## GaN(0001), with OH on three in four of the top Ga atoms and H2O on the rest, C atom (in C5HF6O2, which has no bond to the surface; bonded to O and 2 C; one of 2 alike) of reacted hexafluoroacetylacetone (enol) (split into C5HF6O2 (with no bond to the surface) and H (on O)), coverage 0.95 per nm²
HSE06 ΔSCF on r2SCAN+rVV10 geometries results
remark: its lab check passed, but had no case like this; the slab has an unscreened polarization field; the surface is metastable, as it has a lower form; the slab's own field lowers the top's lines by roughly 0.2 eV against the substrate's; other products may be lower; less sure, as electrons probably drifted into a level that the hole pulls down
core-level C 1s binding energy (from the vacuum level of the adsorbate-free surface, calibrated to one measured line): 292.44 eV

## α-quartz SiO2(10-10) surface with 7.6 vicinal Si-OH groups per nm², etch step (*O)3Si(OH) + H2O(g) → (*O)2Si(OH)2 + *OH (H2O breaking the Si-O back bond, with a neighbouring group of the surface as the proton's relay), cell area 1.31 nm²
HSE06-D3(BJ)//r2SCAN+rVV10 results
remark: not checked against measurements
adsorption energy before reaction (negative if bound): -0.63 eV
reaction energy (from the separated reactants to the product): 1.46 eV
reaction energy (from the separated reactants to the product, at the best site found): -0.02 eV

## (-111)-oriented monoclinic HfO2 after surface hydroxylation (2.3 × 10¹⁴ terminal and 2.3 × 10¹⁴ bridging OH groups/cm²), Cl atom (bonded to Hf, and to Hf of the surface) of intact adsorbed HfCp2Cl2, adsorbed at a surface density of 0.76 × 10¹⁴ per cm²
HSE06 ΔSCF on r2SCAN+rVV10 geometries results
remark: its lab check passed, but had no case like this
core-level Cl 2p3/2 binding energy (from the vacuum level of the adsorbate-free surface, calibrated to one measured line): 203.42 eV

## m-ZrO2, ruthenium dopant on a zirconium site, charge -3, spin 1/2, about C1 symmetry, nucleus: Zr with 7 O at 2.12 to 2.30 Å and 1 Ru at 2.68 Å, 2.68 Å from the atom with the most spin
DD-PBE0 on HSE06 geometries results
remark: this charge is never the stable one
net spin on the atom (in its Voronoi cell): -0.029 electrons

## reaction Ru(PhEt)(chd)* + O* → Ru(cyclo[CH2CHCHCHCHCH])(PhEt)* + OH* on Ru(10-11), PhEt: ethylbenzene, chd: 1,3-cyclohexadiene
harmonic transition-state theory on r2SCAN+rVV10//rev-vdW-DF2 results
remark: the same calculation in rev-vdW-DF2 missed its lab check on barriers; an adsorbate's ring lies on the surface, and has nearly left its metal; a lower path, on which other bonds change too, may exist
log10 of the backward rate constant in s⁻¹ (300 °C, per site at unit coverages): -32.9

## otherwise H-saturated Ge(110), reaction GeH3* + H* → GeH2* + H2(g) (elimination from an adsorbed fragment; the group's H leaves with the other site's H) at two bonded surface atoms (Ge-GeH3 and Ge-H), 1.36 nm² supercell
r2SCAN+rVV10 results
remark: not checked against measurements
reaction energy (to the separated products, at the best site found): 1.46 eV

## CO* decomposition to C* and O* over fluorine-covered Mo(110) (10.7 F adatoms per nm²), supercell area of 1.12 nm²
RPBE//rev-vdW-DF2 results
remark: the layer has a lower arrangement that the search missed
reverse activation barrier from the separately adsorbed products: 2.93 eV
energy of the transition state less that on the clean surface, both relative to the gas: 0.94 eV

## diamond cubic Si (space group Fd-3m), Al on Si's site next to Au on Si's site, in its lowest form at each charge
DFT-r2SCAN results
remark: the spin is unsure
relaxation volume (charge 0): 7.4 Å³
slope of the formation energy with tensile biaxial strain in the (001) plane (charge 0): -57 meV/%
slope of the formation energy with tensile strain under uniaxial stress along [110] (charge 0, minimum over orientations): -62 meV/%
slope of the formation energy with tensile strain under uniaxial stress along [110] (charge 0, maximum over orientations): 9 meV/%

## low-density a-InGaZnO4 (ρ = 5.24 g/cm³), In atom (neighbours O at 2.06, 2.08, 2.09, 2.17 and 2.28 Å; nearest metal Zn at 3.12 Å; 6.07 Å from the defect) at an O vacancy holding one H (charge 0; as H on metal; the missing O was bonded to 2 In and 1 Ga; nearest metals Ga at 1.9 Å, In at 2.3 Å, In at 2.4 Å, In at 2.9 Å and Ga at 3.2 Å)
LAK on r2SCAN geometries results
remark: not checked against measurements; a learned potential made the glass; the isotropic part lacks core polarization; this form is never the stable one in HSE06
isotropic ¹¹⁵In hyperfine coupling: 101 MHz
principal ¹¹⁵In hyperfine value (smallest in size): 99.0 MHz
principal ¹¹⁵In hyperfine value (middle in size): 99.0 MHz
principal ¹¹⁵In hyperfine value (largest in size): 104 MHz

## reaction Ir(C2H4)2(Cp)* → Ir(cyclo[CCHCHCHCH])(C2H4)2* + H* on Ir(111) precovered with 5.0 O per nm², supercell area of 1.61 nm²
RPBE//rev-vdW-DF2 results
remark: the barrier may be too low, as DFT didn't follow the whole path; any barrier to entering the layer is left out; no saddle, as the path falls straight to the products
energy of the proposed path's top relative to the gas-phase reactant: 0.94 eV

## amorphous In-Ga-Zn-O (In:Ga:Zn = 2:3:1), Ga atom (with a share of the trapped electrons; neighbours O at 1.88, 1.89, 2.12 and 2.14 Å; nearest metal In at 2.71 Å; 1.95 Å from the defect) at an O vacancy (charge 0; the missing O was bonded to 2 In and 2 Ga; nearest metals In at 1.9 Å, Ga at 1.9 Å, Ga at 2.4 Å, In at 2.4 Å and In at 3.6 Å)
HSE06 on r2SCAN geometries results
remark: such values missed their lab check; a learned potential made the glass
quadrupole coupling C_Q of ⁷¹Ga: -19.7 MHz
field-gradient asymmetry η: 0.69